Calculated properties

B1 P1 (R3m) by DFT-LDA => bulk modulus K 70 GPa; vs observed: B1 P1 (cubic, F-43m): bulk modulus = 165 GPa
C4 Mo3 Ta3 (P3m1) by PET-OMat-S (machine-learned potential) => ΔE<sub>f</sub> -0.3 eV per atom